Computed values

* gaseous YBr: PBE0-D3(BJ) Y-Br bond length (central atom to ligand) 2.537 Å, IAO partial charge of the central Y atom 0.35 e, Bader charge of the central Y atom 0.71 e